DFT results

Task: estimate the DFT (PBEsol) result for marcasite-type RuAs2 (Pnnm) (+0.8% biaxial strain in the (001) plane) (remark: without LO-TO splitting).
Answer: highest zone-center phonon 298 cm⁻¹

Q: What does DFT (PBE) give for ordered Hf0.5Ti0.5IrSi2 (Pm, no. 6) (remark: doubtful: it includes the strain energy of another functional's geometry)?
A: The formation energy is -0.49 eV per atom.